Relaxed structures from a DFT study of these cases:
- C on O's site with added H near the interface of amorphous Al2O3 on amorphous InGaZn4O7
- C on O's site near the interface of amorphous Al2O3 on amorphous InGaZn4O7

They can include metastable forms and reference structures, such as a clean host or a free molecule. Learned potentials proposed many of the starting structures, and made any amorphous part.

A periodic cell (Al52CGa11In11O154Zn44, charge +1, net moment 1 μB), relaxed in HSE06:
273
Lattice="11 0 0 0 11 0 0 0 25.5228" pbc="T T T"
O 2.234 0.353 0.008
Al 3.672 1.384 0.039
Zn 3.637 4.432 0.021
Zn 0.602 1.365 0.173
O 5.582 3.92 0.155
O 8.608 7.789 0.178
Al 10.748 4.613 0.324
Zn 2.299 6.994 0.343
Zn 5.134 8.667 0.349
Zn 10.57 7.929 0.369
Ga 6.7 0.531 0.493
In 7.622 5.854 0.642
O 7.055 9.763 0.575
O 3.249 8.861 0.776
Zn 8.667 2.334 1.409
O 3.036 5.63 1.422
O 6.055 7.227 1.41
O 3.997 1.895 1.702
O 10.466 1.569 1.818
O 7.801 4.013 2.046
O 6.917 1.381 2.111
O 10.899 4.499 2.107
O 0.89 7.618 2.067
In 7.764 8.472 2.109
In 5.762 3.21 2.24
Zn 4.503 6.546 2.353
Zn 1.39 5.723 2.546
O 8.713 6.62 2.573
Zn 2.371 8.905 2.601
Zn 10.696 10.915 2.797
Ga 3.059 0.964 3.013
O 9.528 9.372 2.981
O 1.675 10.692 3.042
Zn 0.342 2.82 3.143
O 4.914 4.89 3.285
Zn 10.474 7.669 3.466
In 8.93 4.838 3.643
O 3.793 7.897 3.615
O 6.947 9.558 3.661
O 4.407 0.007 3.806
Zn 6.321 0.625 3.825
O 2.181 2.444 3.782
O 5.527 2.531 4.351
O 1.945 5.439 4.437
Zn 5.255 8.946 4.438
In 3.464 3.866 4.538
Ga 8.632 9.977 4.63
O 10.191 3.402 4.67
O 10.247 0.151 4.806
Zn 5.738 5.735 4.842
O 0.931 8.37 4.801
O 9.943 6.312 5.05
Zn 2.607 7.277 5.057
Zn 1.026 10.328 5.132
O 7.555 5.01 5.284
O 7.63 0.382 5.387
O 6.324 7.371 5.595
Zn 4.235 0.521 5.665
In 0.362 4.831 5.735
Zn 9.364 1.529 5.938
Ga 8.097 6.837 5.942
O 8.895 8.612 5.859
O 4.599 4.624 6.054
O 2.383 0.273 6.169
In 6.399 3.218 6.168
O 4.915 9.709 6.204
In 10.765 7.934 6.516
O 1.69 3.591 6.75
O 3.197 7.639 6.857
Zn 6.532 10.725 6.876
O 5.329 1.423 7.028
Zn 1.442 1.669 6.998
O 8.135 2.456 7.154
Zn 5.301 8.075 7.246
Zn 2.831 9.568 7.296
O 0.782 9.438 7.424
O 0.455 6.163 7.454
O 10.63 1.466 7.605
O 8.584 6.781 7.782
Zn 4.56 5.063 7.944
O 6.129 3.965 8.207
Zn 2.219 6.795 8.257
O 6.664 9.495 8.364
Zn 4.112 1.146 8.54
Zn 10.971 10.769 8.51
Zn 9.619 2.82 8.594
Ga 1.817 3.812 8.595
O 5.477 6.678 8.57
Zn 6.883 2.259 8.727
Zn 7.184 5.553 8.806
O 2.458 2.103 8.94
Zn 10.107 5.688 8.94
O 3.767 10.243 8.887
O 2.999 5.104 9.117
In 8.204 8.397 9.181
O 8.651 4.388 9.406
O 0.256 4.017 9.511
O 9.436 10.043 9.585
O 5.62 1.252 9.861
O 2.109 7.692 9.918
Zn 5.566 10.085 9.984
O 8.443 1.935 10.141
O 1.072 10.91 10.155
O 10.21 7.021 10.369
O 7.416 6.975 10.462
Zn 5.444 7.128 10.457
In 2.752 9.523 10.597
Ga 8.409 0.202 10.694
In 1.974 1.631 10.991
Ga 8.216 3.611 11.086
Zn 3.299 5.117 11.129
Ga 0.861 7.194 11.136
O 4.643 8.732 11.209
O 7.146 10.03 11.177
Zn 10.758 9.997 11.22
Ga 5.307 2.245 11.354
O 3.606 3.111 11.442
O 6.439 3.704 11.491
Zn 0.146 4.35 11.549
O 3.228 0.166 11.766
Zn 8.81 6.742 11.797
O 9.285 4.804 12.035
O 1.547 5.698 12.036
O 4.782 6.03 11.998
O 0.389 2.485 12.055
O 0.77 8.719 12.126
O 9.476 0.048 12.214
O 5.507 1.206 12.892
Ga 9.981 1.623 13.028
Zn 5.902 4.851 13.045
Zn 4.733 7.818 13.003
Zn 7.523 9.546 12.989
O 8.339 2.491 13.142
Al 3.92 0.46 13.337
O 8.789 7.998 13.329
Zn 3.89 3.304 13.449
O 2.988 7.587 13.816
Zn 10.734 8.486 13.811
O 2.921 1.709 13.96
Zn 8.911 4.376 13.958
Al 1.964 6.145 13.994
Zn 1.28 2.691 14.226
O 2.634 4.517 14.203
O 7.359 5.564 14.215
O 6.291 8.396 14.159
Ga 6.913 1.839 14.275
O 0.338 6.752 14.348
O 10.995 1.184 14.41
O 4.148 10.047 14.395
O 10.629 3.913 14.521
O 7.158 10.835 14.61
C 5.549 3.263 14.745
Al 7.786 7.384 14.847
O 1.166 9.624 14.811
Al 2.791 8.936 14.932
Al 5.733 9.826 15.302
Al 0.324 10.976 15.571
O 4.668 3.025 15.791
O 7.968 1.833 15.93
Al 6.328 5.198 15.853
O 9.251 7.735 15.937
Al 3.039 4.51 16.032
O 4.572 5.599 15.954
O 9.691 10.359 16.027
O 2.023 6.1 16.056
Al 0.333 6.802 16.117
Al 8.114 0.124 16.152
O 1.602 3.306 16.238
Al 10.903 3.957 16.221
O 6.934 6.762 16.298
O 5.387 0.248 16.58
O 3.285 8.471 16.555
O 6.509 9.114 16.736
O 7.66 4.366 16.822
O 10.371 5.536 16.85
O 0.98 0.598 16.991
Al 4.957 1.841 17.146
O 0.485 8.277 17.14
Al 9.84 8.932 17.06
O 9.995 2.994 17.296
Al 3.634 6.491 17.354
Al 1.684 2.045 17.5
Al 8.124 2.695 17.493
Al 8.756 5.518 17.64
O 3.253 4.686 17.849
Al 6.529 7.615 17.835
O 7.77 0.03 17.885
O 3.372 1.629 17.902
Al 2.083 8.697 17.861
Al 6.125 10.348 18.043
O 6.247 2.583 18.127
O 5.134 6.63 18.393
O 7.872 6.697 18.637
O 2.575 7.216 18.618
O 9.558 9.456 18.725
O 2.349 10.115 18.836
O 1.199 2.978 18.91
O 8.876 1.959 19.073
Al 10.288 3.125 19.129
O 5.978 8.915 19.097
O 9.213 4.614 19.163
Al 9.004 0.192 19.277
O 5.181 0.305 19.331
Al 3.411 0.463 19.26
Al 2.608 4.21 19.412
Al 5.82 3.188 19.721
O 1.256 5.313 20.036
Al 5.275 6.019 20.044
O 4.016 3.147 20.086
O 6.525 4.775 20.073
O 0.845 8.461 20.131
Al 10.114 8.539 20.104
Al 8.24 5.688 20.203
O 10.753 0.298 20.269
Al 2.142 6.983 20.319
Al 1.275 10.199 20.412
O 9.46 7.021 20.515
O 3.668 5.635 20.621
Al 5.09 8.708 20.602
O 7.832 10.864 20.603
O 2.512 0.499 20.787
Al 6.193 0.435 20.908
O 10.644 3.065 20.945
O 3.374 8.387 20.991
O 5.987 2.162 21.15
O 5.927 7.23 21.186
Al 0.688 4.402 21.409
Al 10.829 1.464 21.678
O 9.613 9.233 21.675
O 5.343 10.071 21.653
Al 4.309 2.697 21.84
O 2.291 3.79 22.05
O 8.422 5.608 22.059
O 1.905 6.661 22.123
Al 9.104 7.341 22.22
Al 8.485 10.531 22.25
O 1.03 10.122 22.353
O 9.318 1.174 22.544
Al 3.368 5.38 22.497
Al 2.424 0.371 22.578
Al 3.036 8.11 22.747
O 4.033 1.204 22.765
O 4.787 4.134 22.817
O 1.143 1.657 22.945
O 10.868 4.852 22.939
O 6.899 0.383 22.99
O 7.699 7.986 23.012
Al 6.042 7.263 23.078
O 4.279 6.877 23.155
Al 9.04 4.619 23.335
O 10.509 7.536 23.3
O 7.633 3.427 23.399
Al 10.691 9.357 23.363
Al 5.124 10.622 23.385
Al 7.97 1.71 23.548
O 3.321 9.899 23.492
Al 0.893 6.384 23.64
Al 1.716 3.305 23.769
O 9.028 9.989 23.911
Al 6.114 4.26 23.991
O 2.353 5.133 24.08
O 5.817 8.919 24.079
O 6.587 5.926 24.218
O 1.999 7.909 24.207
Al 7.759 8.931 24.557
O 3.076 2.772 24.765
Al 2.181 9.611 25.002
O 5.102 0.452 25.084
O 0.452 3.195 25.087
O 9.14 4.782 25.115
O 0.363 9.583 25.074
O 8.063 1.515 25.272
O 0.413 6.174 25.406

A periodic cell (Al52CGa11In11O154Zn44), relaxed in HSE06:
273
Lattice="11 0 0 0 11 0 0 0 25.5228" pbc="T T T"
O 2.201 0.345 0.001
Al 3.639 1.374 0.037
Zn 3.596 4.416 0.041
Zn 0.56 1.343 0.156
O 5.536 3.894 0.169
O 8.573 7.781 0.182
Al 10.706 4.601 0.338
Zn 2.261 6.993 0.363
Zn 10.533 7.929 0.389
Zn 5.106 8.657 0.379
Ga 6.665 0.52 0.502
O 7.022 9.753 0.582
In 7.585 5.843 0.668
O 3.221 8.862 0.779
Zn 8.629 2.317 1.418
O 3.009 5.628 1.423
O 6.022 7.217 1.431
O 3.966 1.884 1.698
O 10.436 1.557 1.808
O 6.886 1.369 2.113
O 7.767 3.995 2.052
O 10.878 4.481 2.118
O 0.88 7.61 2.076
In 7.75 8.459 2.11
In 5.724 3.195 2.262
Zn 4.474 6.524 2.378
Zn 1.373 5.707 2.554
O 8.675 6.593 2.559
Zn 2.37 8.901 2.602
Zn 10.678 10.896 2.765
Ga 3.046 0.958 3.018
O 9.528 9.347 2.956
O 1.658 10.682 3.025
Zn 0.327 2.788 3.14
O 4.858 4.863 3.297
Zn 10.47 7.66 3.484
In 8.919 4.814 3.633
O 3.784 7.904 3.614
O 6.953 9.575 3.639
O 4.384 0 3.809
Zn 6.294 0.634 3.848
O 2.161 2.428 3.787
O 5.54 2.53 4.349
O 1.943 5.446 4.43
Zn 5.291 8.907 4.423
In 3.424 3.839 4.615
Ga 8.629 9.984 4.609
O 10.177 3.373 4.666
O 10.248 0.141 4.77
Zn 5.739 5.677 4.834
O 0.901 8.355 4.827
O 9.942 6.293 5.014
Zn 2.591 7.292 5.056
Zn 1.013 10.305 5.076
O 7.563 4.985 5.274
O 7.654 0.407 5.357
O 6.32 7.339 5.535
Zn 4.203 0.42 5.695
In 0.362 4.805 5.706
O 8.879 8.605 5.822
Zn 9.37 1.54 5.916
Ga 8.087 6.815 5.898
O 4.616 4.605 6.073
O 2.351 0.156 6.177
In 6.411 3.171 6.195
O 5.056 9.711 6.17
In 10.726 7.894 6.54
O 1.759 3.551 6.631
O 3.197 7.695 6.835
Zn 6.582 10.798 6.894
O 5.305 1.421 6.978
Zn 1.479 1.625 6.972
O 8.139 2.421 7.172
Zn 5.259 8.102 7.201
O 0.51 6.112 7.403
Zn 2.702 9.551 7.441
O 10.655 1.453 7.548
O 0.711 9.347 7.54
O 8.669 6.791 7.715
Zn 4.647 5.094 7.953
O 6.211 4.003 8.187
Zn 2.259 6.775 8.223
O 6.7 9.634 8.426
Zn 4.196 1.112 8.54
Ga 1.922 3.783 8.485
O 5.56 6.734 8.501
Zn 10.958 10.796 8.52
Zn 9.648 2.791 8.573
O 2.505 2.054 8.786
Zn 6.954 2.362 8.883
Zn 7.268 5.538 8.879
Zn 10.201 5.648 8.914
O 3.783 10.234 8.914
O 3.046 5.092 9.042
In 8.229 8.436 9.014
O 0.372 3.948 9.439
O 8.77 4.388 9.439
O 9.447 10.017 9.604
O 5.629 1.28 9.906
O 2.365 7.645 9.898
O 8.558 1.922 10.092
Zn 5.678 10.186 10.098
O 1.125 10.926 10.117
O 10.454 7.055 10.227
O 7.48 7.044 10.356
Zn 5.45 7.253 10.352
In 2.817 9.546 10.68
Ga 8.512 0.235 10.783
In 2.079 1.646 10.87
Zn 3.343 5.035 11.117
Ga 1.071 7.163 11.073
Zn 10.818 9.823 11.109
Ga 8.376 3.587 11.208
O 6.529 3.738 11.182
O 3.587 3.117 11.272
O 4.735 8.815 11.256
Ga 5.291 2.354 11.366
Zn 0.275 4.349 11.399
O 7.163 10.245 11.382
Zn 8.961 6.905 11.583
O 4.793 6.101 11.819
O 3.198 0.214 11.894
O 9.5 4.971 11.948
O 1.082 8.734 12.011
O 9.779 0.07 12.13
O 0.693 2.596 12.141
O 1.629 5.685 12.086
Zn 5.993 4.946 12.694
O 8.629 2.477 12.786
Ga 10.251 1.639 12.894
O 9.206 8.277 12.912
Zn 4.764 7.794 12.996
O 5.293 1.649 13.061
Zn 7.714 9.518 13.088
Al 3.945 0.5 13.438
Zn 10.941 8.607 13.676
Zn 9.732 5.569 13.828
O 3.004 7.539 13.857
Al 2.047 6.062 14.035
Zn 4.368 3.034 14.146
O 7.853 5.957 14.138
Zn 1.561 2.678 14.191
O 2.799 4.408 14.23
O 6.297 8.277 14.191
O 0.27 6.689 14.309
O 0.103 1.347 14.433
C 6.959 4.74 14.356
O 4.217 9.979 14.357
O 3.06 1.553 14.466
Ga 8.182 3.218 14.489
O 10.011 3.86 14.685
O 7.259 10.572 14.684
O 1.223 9.665 14.767
Al 2.843 8.929 14.934
Al 7.522 7.386 15.18
Al 5.777 9.8 15.299
Al 0.403 0.055 15.533
O 8.001 1.963 15.878
O 9.038 7.907 15.939
Al 8.163 0.242 15.995
O 4.772 3.306 16.047
O 1.892 6.032 15.985
O 9.767 10.488 15.995
Al 3.038 4.516 16.127
Al 6.034 4.91 16.112
O 4.428 5.759 16.079
Al 0.284 6.771 16.146
O 1.47 3.367 16.227
Al 10.74 3.923 16.262
O 6.91 6.479 16.542
O 5.371 0.223 16.564
O 3.182 8.456 16.586
O 10.19 5.565 16.808
O 6.304 8.931 16.77
O 1.006 0.605 17.002
Al 9.777 9.044 17.01
Al 4.916 1.854 17.079
O 7.491 4.221 17.132
O 0.391 8.284 17.082
O 9.951 2.932 17.387
Al 1.648 2.085 17.498
Al 3.578 6.532 17.465
Al 8.042 2.59 17.617
Al 8.554 5.508 17.677
O 7.773 0.028 17.755
O 3.339 1.644 17.902
O 3.135 4.736 17.932
Al 1.974 8.715 17.857
Al 6.455 7.556 17.968
Al 6.102 10.312 17.996
O 6.2 2.386 18.224
O 5.028 6.662 18.556
O 2.436 7.23 18.633
O 9.522 9.455 18.722
O 7.8 6.69 18.794
O 2.261 10.114 18.844
O 1.163 2.969 18.949
Al 3.348 0.455 19.236
O 8.815 1.929 19.167
Al 10.237 3.12 19.181
O 9.202 4.623 19.207
O 6.043 8.923 19.167
O 5.099 0.203 19.326
Al 8.96 0.164 19.273
Al 2.546 4.196 19.489
Al 5.769 3.125 19.746
O 3.968 3.123 20.13
O 6.467 4.71 20.127
O 1.186 5.317 20.075
Al 10.055 8.517 20.107
Al 5.227 5.957 20.155
O 0.785 8.466 20.153
O 10.708 0.291 20.284
Al 8.231 5.66 20.263
Al 2.061 6.987 20.348
Al 1.219 10.201 20.421
O 9.482 6.981 20.572
Al 5.061 8.674 20.611
O 7.776 10.835 20.591
O 3.597 5.601 20.673
O 2.478 0.481 20.798
Al 6.118 0.369 20.851
O 10.591 3.058 20.99
O 3.337 8.355 21
O 5.93 2.087 21.172
O 5.876 7.2 21.247
Al 0.61 4.414 21.443
Al 10.78 1.448 21.697
O 9.55 9.22 21.676
O 5.305 10.036 21.678
Al 4.289 2.655 21.867
O 2.207 3.792 22.072
O 8.359 5.609 22.103
O 1.846 6.666 22.152
Al 9.067 7.342 22.25
Al 8.425 10.515 22.252
O 0.977 10.117 22.368
O 9.263 1.156 22.545
Al 3.302 5.358 22.529
Al 2.38 0.351 22.588
O 3.982 1.181 22.803
O 4.735 4.105 22.839
Al 2.996 8.092 22.764
O 6.866 0.34 23.033
O 1.096 1.637 22.966
O 10.797 4.867 22.969
O 7.654 7.979 23.036
Al 5.994 7.251 23.118
O 4.225 6.85 23.193
O 10.463 7.546 23.338
O 7.582 3.408 23.413
Al 8.982 4.61 23.367
Al 10.647 9.361 23.384
Al 5.091 10.6 23.399
O 3.277 9.875 23.497
Al 7.921 1.687 23.558
Al 0.84 6.385 23.668
Al 1.668 3.29 23.783
O 8.994 9.982 23.919
Al 6.066 4.242 24.013
O 2.295 5.121 24.104
O 5.767 8.896 24.103
O 6.542 5.907 24.246
O 1.952 7.902 24.23
Al 7.722 8.928 24.569
O 3.028 2.765 24.778
Al 2.146 9.603 25.011
O 5.065 0.433 25.096
O 0.399 3.183 25.09
O 9.093 4.763 25.142
O 0.325 9.59 25.096
O 8.032 1.502 25.28
O 0.363 6.166 25.431

A periodic cell (Al52CGa11In11O154Zn44), relaxed in HSE06:
273
Lattice="11 0 0 0 11 0 0 0 25.5228" pbc="T T T"
O 2.228 0.348 0
Al 3.668 1.378 0.041
Zn 3.628 4.427 0.022
Zn 0.597 1.361 0.176
O 5.573 3.916 0.161
O 8.603 7.787 0.178
Al 10.743 4.611 0.318
Zn 2.295 6.99 0.34
Zn 5.127 8.661 0.349
Zn 10.566 7.929 0.376
Ga 6.696 0.528 0.493
In 7.619 5.851 0.647
O 7.051 9.76 0.575
O 3.241 8.857 0.774
Zn 8.663 2.328 1.419
O 3.031 5.629 1.423
O 6.047 7.224 1.412
O 3.992 1.888 1.703
O 10.464 1.564 1.822
O 6.911 1.377 2.112
O 7.795 4.007 2.054
O 10.897 4.495 2.1
O 0.882 7.616 2.07
In 7.762 8.47 2.109
In 5.753 3.207 2.251
Zn 4.497 6.541 2.362
Zn 1.383 5.722 2.549
O 8.701 6.613 2.568
Zn 2.364 8.906 2.605
Zn 10.709 10.911 2.813
Ga 3.054 0.96 3.022
O 9.526 9.372 2.978
O 1.676 10.69 3.038
Zn 0.341 2.821 3.143
O 4.903 4.886 3.296
Zn 10.472 7.672 3.483
O 3.788 7.898 3.616
In 8.926 4.838 3.652
O 6.943 9.556 3.658
O 4.409 0.006 3.808
Zn 6.319 0.624 3.832
O 2.181 2.449 3.777
O 5.536 2.529 4.355
O 1.94 5.44 4.438
Zn 5.255 8.939 4.446
In 3.45 3.865 4.563
Ga 8.626 9.976 4.628
O 10.193 3.404 4.669
O 10.239 0.151 4.808
O 0.918 8.361 4.81
Zn 5.734 5.725 4.856
O 9.942 6.302 5.048
Zn 2.597 7.281 5.06
Zn 0.99 10.313 5.209
O 7.553 5.009 5.292
O 7.626 0.377 5.391
O 6.32 7.368 5.596
Zn 4.244 0.52 5.67
In 0.362 4.827 5.746
O 8.895 8.602 5.839
Zn 9.369 1.521 5.956
Ga 8.09 6.836 5.957
O 4.601 4.617 6.067
O 2.393 0.282 6.162
In 6.404 3.206 6.183
O 4.926 9.709 6.207
In 10.75 7.924 6.538
O 1.714 3.597 6.745
O 3.196 7.646 6.853
Zn 6.538 10.731 6.898
O 5.331 1.422 7.028
Zn 1.47 1.671 7.028
O 8.143 2.449 7.162
Zn 5.322 8.089 7.266
Zn 2.844 9.572 7.291
O 0.764 9.486 7.363
O 0.459 6.162 7.456
O 10.645 1.474 7.604
O 8.601 6.802 7.789
Zn 4.576 5.059 7.962
O 6.147 3.97 8.205
Zn 2.239 6.778 8.253
O 6.68 9.487 8.371
Zn 10.987 10.782 8.53
Zn 4.133 1.15 8.561
Zn 9.646 2.825 8.61
Ga 1.839 3.813 8.601
O 5.489 6.678 8.569
Zn 6.915 2.285 8.765
Zn 7.199 5.555 8.837
O 2.469 2.101 8.937
O 3.779 10.241 8.872
Zn 10.107 5.693 8.965
O 3.013 5.109 9.127
In 8.221 8.407 9.238
O 8.663 4.38 9.413
O 0.267 4.024 9.492
O 9.461 10.058 9.595
O 5.644 1.255 9.869
O 2.062 7.722 9.874
Zn 5.578 10.091 10.004
O 8.466 1.937 10.148
O 1.091 10.931 10.164
O 10.192 7.053 10.37
O 7.421 6.957 10.474
Zn 5.449 7.114 10.464
In 2.758 9.516 10.583
Ga 8.427 0.208 10.708
In 2.014 1.641 11.032
Ga 8.24 3.606 11.123
Ga 0.856 7.202 11.129
Zn 3.308 5.092 11.181
O 4.647 8.725 11.194
O 7.187 9.995 11.162
Zn 10.783 10.035 11.252
Ga 5.325 2.264 11.364
O 3.621 3.109 11.434
O 6.451 3.729 11.447
Zn 0.177 4.351 11.544
O 3.293 0.153 11.714
Zn 8.799 6.745 11.841
O 0.387 2.487 12.04
O 9.331 4.819 12.014
O 1.55 5.709 12.015
O 4.793 6.037 11.997
O 0.801 8.731 12.115
O 9.485 0.073 12.233
O 5.544 1.186 12.874
Ga 9.982 1.659 13.049
Zn 4.74 7.81 13.007
Zn 7.544 9.575 13.01
O 8.341 2.533 13.119
Zn 5.913 4.854 13.062
Al 3.952 0.453 13.297
O 8.819 8.045 13.339
Zn 3.995 3.279 13.534
O 2.908 1.698 13.845
O 2.99 7.587 13.821
Zn 10.751 8.495 13.8
Zn 8.949 4.436 13.955
O 7.446 5.643 14.108
Al 1.986 6.137 14.053
O 6.293 8.403 14.14
Zn 1.315 2.724 14.211
O 2.64 4.495 14.187
Ga 6.867 1.94 14.286
O 0.007 1.215 14.421
O 0.348 6.765 14.358
O 4.147 10.052 14.37
O 10.645 3.923 14.521
O 7.151 10.84 14.611
C 5.642 3.453 14.804
Al 7.765 7.362 14.84
O 1.162 9.643 14.786
Al 2.786 8.953 14.915
Al 5.728 9.832 15.283
Al 0.321 10.986 15.563
O 4.522 3.042 15.789
Al 6.292 5.101 15.82
O 7.995 1.846 15.904
Al 3.107 4.444 16.035
O 4.536 5.632 15.993
O 9.198 7.716 15.977
O 9.689 10.354 16.006
Al 8.12 0.141 16.119
O 2.02 6.074 16.056
Al 0.35 6.792 16.127
O 1.609 3.288 16.242
Al 10.921 3.954 16.222
O 6.889 6.701 16.266
O 3.255 8.509 16.541
O 5.374 0.259 16.566
O 6.439 9.081 16.723
O 7.703 4.369 16.832
O 10.389 5.532 16.86
O 0.971 0.579 16.999
Al 9.822 8.931 17.049
Al 4.915 1.872 17.082
O 0.469 8.28 17.13
O 10.021 2.979 17.298
Al 3.607 6.452 17.363
Al 1.669 2.034 17.506
Al 8.131 2.71 17.464
Al 8.761 5.54 17.624
Al 6.495 7.579 17.797
Al 2.071 8.704 17.841
O 7.762 0.004 17.852
O 3.358 1.617 17.907
O 3.232 4.67 17.876
Al 6.105 10.335 18.013
O 6.224 2.579 18.09
O 5.101 6.634 18.417
O 7.85 6.694 18.626
O 2.547 7.218 18.607
O 9.562 9.464 18.72
O 2.332 10.105 18.844
O 1.191 2.96 18.929
O 8.858 1.958 19.056
Al 10.277 3.125 19.124
O 5.987 8.908 19.091
O 9.223 4.625 19.161
Al 8.986 0.19 19.252
O 5.17 0.28 19.328
Al 3.404 0.452 19.25
Al 2.591 4.189 19.426
Al 5.81 3.173 19.687
O 1.242 5.311 20.039
Al 5.264 6.005 20.049
O 4.012 3.135 20.098
O 6.513 4.759 20.067
O 0.832 8.456 20.149
Al 10.103 8.543 20.1
Al 8.226 5.686 20.184
O 10.749 0.297 20.272
Al 2.13 6.981 20.312
Al 1.268 10.195 20.41
O 9.437 7.03 20.506
O 3.657 5.626 20.631
Al 5.095 8.695 20.587
O 7.833 10.865 20.596
O 2.513 0.488 20.788
Al 6.184 0.415 20.873
O 10.621 3.065 20.95
O 3.376 8.378 20.987
O 5.997 2.144 21.126
O 5.922 7.217 21.191
Al 0.663 4.404 21.407
Al 10.823 1.463 21.674
O 9.603 9.234 21.676
O 5.354 10.056 21.652
Al 4.343 2.678 21.832
O 2.262 3.799 22.05
O 8.411 5.606 22.051
O 1.898 6.662 22.124
Al 9.094 7.338 22.213
Al 8.48 10.534 22.246
O 1.026 10.118 22.36
O 9.316 1.173 22.549
Al 3.354 5.37 22.493
Al 2.423 0.366 22.574
Al 3.034 8.102 22.741
O 4.039 1.195 22.762
O 4.78 4.118 22.82
O 1.142 1.652 22.941
O 10.85 4.859 22.941
O 6.9 0.376 23.003
O 7.693 7.978 23.016
Al 6.035 7.256 23.076
O 4.272 6.866 23.16
Al 9.025 4.621 23.331
O 10.499 7.534 23.296
O 7.623 3.422 23.402
Al 10.683 9.354 23.36
Al 5.127 10.617 23.378
O 3.321 9.893 23.489
Al 7.967 1.705 23.553
Al 0.884 6.384 23.636
Al 1.713 3.298 23.763
O 9.023 9.986 23.911
Al 6.105 4.254 23.996
O 2.347 5.129 24.084
O 5.812 8.912 24.082
O 6.581 5.919 24.221
O 1.995 7.905 24.204
Al 7.753 8.927 24.555
O 3.069 2.765 24.766
Al 2.176 9.606 24.996
O 5.098 0.448 25.084
O 0.445 3.19 25.081
O 9.132 4.779 25.114
O 0.357 9.577 25.074
O 8.061 1.515 25.277
O 0.406 6.173 25.404
